formula & symmetry & system & functional & remark & result \\
\hline
excess Na atom in non-crystalline Mo₂C & - & initial guess: largest voids, structure relaxed, mean across sites & r2SCAN & a learned potential made the glass & Bader charge of Na (at the easiest hop's saddle) 0.72 e; Bader volume of Na (at the easiest hop's saddle) 6.4 Å³; magnetic moment of Na (at the easiest hop's saddle) 0 μB; distance from Na to its nearest atom (at the easiest hop's saddle) 2.28 Å \\
IrAl & Pm-3m & Na migration by the vacancy mechanism, on Al's site, paired with a vacancy of Al & r2SCAN & - & Bader charge of Na (at the transition state) 0.76 e; magnetic moment of Na (at the transition state) 0 μB; relaxation volume (at the transition state) 2.9 Å³; shortest Na-Ir distance (at the transition state) 2.65 Å; shortest Na-Al distance (at the transition state) 2.95 Å \\
zinc-blende ZnS & F-43m & Na on Zn's site next to Na on Zn's site, charge 0, atom: Na with 4 S at 2.60 to 2.73 Å, part of the defect & r2SCAN & - & Bader charge of Na (ground state) 0.84 e \\
orthorhombic rhodium silicide & Pnma & Na diffusion by exchange with a vacancy, Si-site species + V_Si pair, cell setting with b < a < c & r2SCAN & - & Bader charge of Na (at the transition state) 0.74 e; magnetic moment of Na (at the transition state) 0 μB; relaxation volume (at the transition state) 4.1 Å³; shortest Na-Rh distance (at the transition state) 2.45 Å; shortest Na-Si distance (at the transition state) 2.52 Å \\
cubic titanium monocarbide & Fm3̄m & Naᵢ migration & r2SCAN & - & Bader charge of Na (in the lowest state) 0.70 e; magnetic moment of Na (in the lowest state) 0 μB; relaxation volume (in the lowest state) 18.1 Å³; shortest Na-C distance (in the lowest state) 2.29 Å; shortest Na-Ti distance (in the lowest state) 2.31 Å \\
trigonal diniobium nitride & P3̄1m & Na diffusion by exchange with a vacancy, on the Nb sublattice, in a pair with one Nb vacancy & r2SCAN & - & Bader charge of Na (at the transition state) 0.77 e; magnetic moment of Na (at the transition state) 0 μB; relaxation volume (at the transition state) -0.3 Å³; shortest Na-N distance (at the transition state) 2.25 Å \\
hexagonal zirconium diboride & P6/mmm & Na diffusion by exchange with a vacancy, on the Zr sublattice, in a pair with one Zr vacancy & r2SCAN & - & Bader charge of Na (in the lowest state) 0.79 e; magnetic moment of Na (in the lowest state) 0 μB; relaxation volume (in the lowest state) -2.8 Å³; shortest Na-B distance (in the lowest state) 2.55 Å; shortest Na-Zr distance (in the lowest state) 3.14 Å \\